First-principles data

Formula	System	Functional	Remark	Activation barrier from the separately adsorbed reactants [eV]
CH3* + O* → CH2* + OH* step on the (100) surface of Ir	-	RPBE//rev-vdW-DF2	a lower minimum lies just before the saddle	0.87
the reaction Rh(CH2CHCH2)3* + O* → Rh(CH2CHCH2)2* + CH2CHCH2O* on Rh(111) precovered with 10.2 O per nm²	1.57 nm² cell	optB88-vdW//rev-vdW-DF2	the same calculation in rev-vdW-DF2 missed its lab check on clean surfaces' barriers; an adsorbed state may be short-lived; only an estimate, as no saddle converged	1.08